Computed values

1. KCoMn2O6 [No. 12]: r2SCAN+U largest atomic moment 2.66 μB, magnetisation 0.52 T, lead of parallel spins over the best other order 0.0 meV per magnetic atom